First-principles data

chromium oxide CrO2 (Pbca, orthorhombic) by r2SCAN+U => mass density 4.70 g/cm3, formation energy with respect to competing phases 66 meV per atom, total density of states (TDOS) at E_F 0.25 per eV per atom; vs observed: CrO2 (P42/mnm): density 4.8 g/cm³ (powder)
AgInS2 (P-4m2) by r2SCAN+rVV10 => mass density 4.92 g/cm3, formation energy with respect to competing phases 10 meV per atom, crystal binding energy relative to isolated atoms 3.54 eV per atom; vs observed: AgInS2 (laforetite, I-42d): density 4.92 g/cm³
HfCoAs (F-43m) by DFT (r2SCAN) => mass density 10.81 g/cm3, formation energy with respect to competing phases -50 meV per atom, crystal binding energy relative to isolated atoms 5.47 eV per atom
HoPt7Ge2 (I4/mmm) by DFT (r2SCAN) => mass density 16.62 g/cm3, formation energy with respect to competing phases 10 meV per atom, total density of states (TDOS) at E_F 0.28 per eV per atom
MgGa2SnP4 (I-4) by DFT (r2SCAN) => mass density 3.75 g/cm3, formation energy with respect to competing phases 25 meV per atom, crystal binding energy relative to isolated atoms 3.47 eV per atom
ZnGa2SnP4 (Pmn21) by DFT (r2SCAN) => mass density 4.34 g/cm3, formation energy with respect to competing phases 15 meV per atom, crystal binding energy relative to isolated atoms 3.38 eV per atom
Ba2YNbO6 (Fm-3m) by DFT (r2SCAN) => mass density 6.06 g/cm3, crystal binding energy relative to isolated atoms 6.56 eV per atom; vs observed: density 6.11 g/cm³
MnIrAl4 (Pmmm) by DFT (r2SCAN) => mass density 7.06 g/cm3, formation energy with respect to competing phases 76 meV per atom, crystal binding energy relative to isolated atoms 4.65 eV per atom, total density of states (TDOS) at E_F 0.32 per eV per atom
tungsten rhenium carbide W3ReC4 (P-6m2, hexagonal) by DFT (r2SCAN) => mass density 15.86 g/cm3, formation energy with respect to competing phases 22 meV per atom, crystal binding energy relative to isolated atoms 7.86 eV per atom, total density of states (TDOS) at E_F 0.18 per eV per atom
half-Heusler LiMgP by r2SCAN+rVV10 => mass density 1.94 g/cm3, formation energy with respect to competing phases -91 meV per atom, crystal binding energy relative to isolated atoms 3.22 eV per atom
PtAsP (P213, cubic) by DFT (r2SCAN) => mass density 9.90 g/cm3, formation energy with respect to competing phases 17 meV per atom, crystal binding energy relative to isolated atoms 4.65 eV per atom
Fe-Ni-Pt compound Fe2Ni3Pt3 (Im-3m, cubic) by DFT (r2SCAN) => mass density 14.01 g/cm3, formation energy with respect to competing phases 35 meV per atom, crystal binding energy relative to isolated atoms 5.28 eV per atom, total density of states (TDOS) at E_F 0.54 per eV per atom
AgUS3 (R-3) by DFT (r2SCAN) => mass density 6.17 g/cm3, formation energy with respect to competing phases 26 meV per atom, crystal binding energy relative to isolated atoms 4.57 eV per atom
SiO2 (C2/m, monoclinic) by DFT (r2SCAN) => mass density 1.68 g/cm3, formation energy with respect to competing phases 20 meV per atom, crystal binding energy relative to isolated atoms 6.45 eV per atom; vs observed: SiO2 (phase not stated): density 2.65 g/cm³ (crystalline); SiO2 (quartz, P3121): cohesive energy 1851 kJ/mol (0 K)
lanthanum yttrium carbide LaY2C4 (C2/m, monoclinic) by vdW-DF3-opt2 => mass density 4.79 g/cm3, formation energy with respect to competing phases 126 meV per atom, total density of states (TDOS) at E_F 0.46 per eV per atom
lanthanum gold oxide LaAuO2 (R-3m, rhombohedral) by DFT (r2SCAN) => mass density 7.88 g/cm3, formation energy with respect to competing phases 62 meV per atom, crystal binding energy relative to isolated atoms 5.63 eV per atom
Mg2W3O8 (P63mc) by DFT (r2SCAN) => mass density 8.42 g/cm3, crystal binding energy relative to isolated atoms 6.28 eV per atom
vanadium tungsten oxide V2WO8 (Cm, monoclinic) by r2SCAN+rVV10 => mass density 4.90 g/cm3, formation energy with respect to competing phases 27 meV per atom, crystal binding energy relative to isolated atoms 6.15 eV per atom
Si13C14P (R3, rhombohedral) by DFT (r2SCAN) => mass density 3.27 g/cm3, formation energy with respect to competing phases 39 meV per atom, crystal binding energy relative to isolated atoms 6.33 eV per atom, total density of states (TDOS) at E_F 0.06 per eV per atom
Nb3MoC3H (P4/mmm, tetragonal) by DFT (r2SCAN) => mass density 7.96 g/cm3, formation energy with respect to competing phases 108 meV per atom, crystal binding energy relative to isolated atoms 6.68 eV per atom, total density of states (TDOS) at E_F 0.35 per eV per atom
TeS2 (P-3m1, trigonal) by vdW-DF-cx => mass density 4.45 g/cm3
Ca8Cr3RhV4O24 (P-1) by r2SCAN+U => mass density 4.53 g/cm3, formation energy with respect to competing phases 46 meV per atom
lutetium titanium tin oxide Lu4TiSn3O14 (R-3m, rhombohedral) by DFT (r2SCAN) => mass density 8.25 g/cm3, formation energy with respect to competing phases 9 meV per atom, crystal binding energy relative to isolated atoms 6.24 eV per atom
Li2BaSiS4 (I-42m, tetragonal) by DFT (r2SCAN) => mass density 2.90 g/cm3, formation energy with respect to competing phases -9 meV per atom, crystal binding energy relative to isolated atoms 4.31 eV per atom